First-principles data

hexagonal Ru3Co (P6_3/mmc, hexagonal) was studied in r2SCAN meta-GGA, where its density of electronic states g(E) within roughly 0.2 eV on either side of the Fermi level equals 0.896 states/eV per atom.
Within r2SCAN meta-GGA, orthorhombic Ta2Ti3NbMo10 (Amm2, orthorhombic) is found to have a formation enthalpy of -0.11 eV per atom.
Within OFR2, the (100) surface of YCuBC (P4/nmm) (7.1 Å film) is found to have a density of electronic states g(E) within roughly 0.2 eV on either side of the Fermi level of 0.410 states/eV per atom.
a (001)-oriented monoclinic Pd5S2 surface (C2/c, monoclinic) (8.0 Å slab) was studied in DFT (PBEsol), where its density of electronic states g(E) within roughly 0.2 eV on either side of the Fermi level equals 0.500 states/eV per atom.